DFT results

[r2SCAN meta-GGA] IrZnIn2 (P63/mmc, No. 194), 193Ir Mössbauer spectrum: nuclear quadrupole splitting of Ir = 0.61 mm/s, principal component of the electric field gradient at the iridium site = 3.96 ×10²¹ V/m², ηQ(Ir) = 0.00
[r2SCAN meta-GGA] Ba2Ir2Ga (C2/c, No. 15), 193Ir Mössbauer spectrum: nuclear quadrupole splitting of Ir = -3.76 mm/s, principal component of the electric field gradient at the iridium site = -23.3 ×10²¹ V/m², ηQ(Ir) = 0.54